Calculated properties

ScAg5As in P4/mmm, lattice parameters set to ScPd5As values by MACE-MPA-0 (machine-learned potential) → compression modulus 194 GPa
TiCrIrZn in F-43m, -3% uniaxial strain along [001], other dimensions held by DFT (PBEsol) → electronic density of states near the Fermi level (within about 0.2 eV) 0.277 states/eV per atom, ⟨vF⟩ 2.251 10⁵ m/s, degree of spin polarisation around EF -69.00 %, maximum local spin moment 2.756 Bohr magnetons, magnetocrystalline anisotropy K per atom (K > 0 for an easy axis) -0.089 meV per atom, magnetocrystalline anisotropy energy density (positive for an easy axis) -1.071 MJ/m³